DFT results

Compound; System; Method; Remark; Result
single carbon atom substituted into the ruthenium lattice 2.3 Å beneath the (10-11) face; C relaxes off the site; BEEF-vdW on rescaled rev-vdW-DF2 geometries; "the same calculation in rev-vdW-DF2 missed its lab check on pure metals; metastable, as a structure with a displaced host atom lies lower"; "reaction energy for C substitution on the Ru site, consuming CH4(g) and producing 2 H2(g) and Ru(s) 4.32 eV; segregation energy relative to the equivalent site 4.4 Å below the surface (negative if this site is favored) -0.21 eV"
substitutional Mo at the Al site 2.1 Å below the Al/Co-terminated CoAl(110) surface; -; rev-vdW-DF2; this method missed its lab check on pure metals; "E_sub (Mo replacing Al, solid Mo and Al as references) 1.10 eV; segregation energy relative to the equivalent site 4.1 Å below the surface (negative if this site is favored) -0.58 eV"
N_Mo in MoSi2(112) (tetragonal, Si-terminated, site depth 3.1 Å); N relaxes off the site; RPBE on rescaled rev-vdW-DF2 geometries; the same calculation in rev-vdW-DF2 missed its lab check on pure metals; "substitutional impurity formation energy (μ_N set by gaseous NH3 minus 3/2 H2, μ_Mo by bulk solid Mo) 4.16 eV; segregation energy relative to the equivalent site 5.0 Å below the surface (negative if this site is favored) -1.16 eV"
substitutional Ru at the Co site 0.1 Å below the Co/Si-terminated CoSi(100) surface; -; r²SCAN+rVV10 on rescaled rev-vdW-DF2 geometries; "the same calculation in rev-vdW-DF2 missed its lab check on pure metals; the slab may have a lower magnetic state; the clean slab may be magnetic"; Ru-on-Co substitutional formation energy E_form with chemical potentials from the elemental solids (Co ferromagnetic) -0.27 eV
As in place of one Pt atom 4.6 Å below the Pt(111) surface; -; rev-vdW-DF2; this method missed its lab check on pure metals; substitutional impurity formation energy (μ_As set by gaseous AsH3 minus 3/2 H2, μ_Pt by bulk solid Pt) -0.90 eV
Mg_Si in RhSi(011) (MnP type, Si termination, depth 2.6 Å); axes b < a < c; RPBE on rescaled rev-vdW-DF2 geometries; the same calculation in rev-vdW-DF2 missed its lab check on pure metals; "E_sub (Mg replacing Si, solid Mg and Si as references) 1.20 eV; segregation energy relative to the equivalent site 4.2 Å below the surface (negative if this site is favored) -0.32 eV"
substitutional Cu at the Al site 4.2 Å below the Al/Ni-terminated NiAl(110) surface; -; BEEF-vdW on rescaled rev-vdW-DF2 geometries; the same calculation in rev-vdW-DF2 missed its lab check on pure metals; E_sub (Cu replacing Al, solid Cu and Al as references) 1.09 eV
single substitutional Mn impurity in the surface plane of Ta(110); -; r²SCAN+rVV10 on rescaled rev-vdW-DF2 geometries; "the same calculation in rev-vdW-DF2 missed its lab check on pure metals; a lower magnetic state may have been missed"; E_f(Mn_Ta) referenced to a free Mn atom and solid Ta -2.92 eV
N in place of one Ir atom 4.4 Å below the Ir(111) surface; N relaxes off the site; BEEF-vdW on rescaled rev-vdW-DF2 geometries; the same calculation in rev-vdW-DF2 missed its lab check on pure metals; substitutional impurity formation energy (μ_N set by gaseous NH3 minus 3/2 H2, μ_Ir by bulk solid Ir) 4.54 eV
F_Si defect in the terminating Si plane of the C54 TiSi2(111) surface; axes a < b < c, F relaxes off the site; BEEF-vdW on rescaled rev-vdW-DF2 geometries; "the same calculation in rev-vdW-DF2 missed its lab check on pure metals; the clean surface is partly reconstructed"; "formation energy of substitutional F on the Si site relative to HF(g) − 1/2 H2(g) and Si(s) -0.91 eV; segregation energy relative to the equivalent site 4.4 Å below the surface (negative if this site is favored) -3.00 eV"
single gallium atom substituted into the palladium lattice 4.5 Å beneath the (111) face; -; BEEF-vdW on rescaled rev-vdW-DF2 geometries; the same calculation in rev-vdW-DF2 missed its lab check on pure metals; substitutional impurity formation energy (μ_Ga set by gaseous GaH3 minus 3/2 H2, μ_Pd by bulk solid Pd) -3.42 eV
Rh on Ta's site in amorphous TaB2; mean over sites; r2SCAN meta-GGA; "not checked against measurements; a learned potential made the glass"; E_sub (vs. bulk Rh and bulk Ta) 1.11 eV
F-substituted TaSi2(10-12) (Si-terminated, one Si → F, site depth 0.4 Å); F relaxes off the site; BEEF-vdW on rescaled rev-vdW-DF2 geometries; the same calculation in rev-vdW-DF2 missed its lab check on pure metals; "formation energy of substitutional F on the Si site relative to HF(g) − 1/2 H2(g) and Si(s) -0.75 eV; segregation energy relative to the equivalent site 4.2 Å below the surface (negative if this site is favored) -3.93 eV"
Mg on Ta's site in amorphous Ru50Ta50; mean over sites; r2SCAN meta-GGA; "not checked against measurements; a learned potential made the glass; only 2 sites gave a value"; E_sub (vs. bulk Mg and bulk Ta) 0.77 eV
single substitutional Ga impurity in the surface plane of W(110); -; r²SCAN+rVV10 on rescaled rev-vdW-DF2 geometries; the same calculation in rev-vdW-DF2 missed its lab check on pure metals; "substitutional impurity formation energy (μ_Ga set by gaseous GaH3 minus 3/2 H2, μ_W by bulk solid W) -2.54 eV; segregation energy relative to the equivalent site 4.4 Å below the surface (negative if this site is favored) -1.73 eV"
Ga-substituted RuAl(100) (Al-terminated, one Al → Ga, site depth 5.8 Å); -; r²SCAN+rVV10 on rescaled rev-vdW-DF2 geometries; the same calculation in rev-vdW-DF2 missed its lab check on pure metals; substitutional impurity formation energy (μ_Ga set by gaseous GaH3 minus 3/2 H2, μ_Al by bulk solid Al) -0.82 eV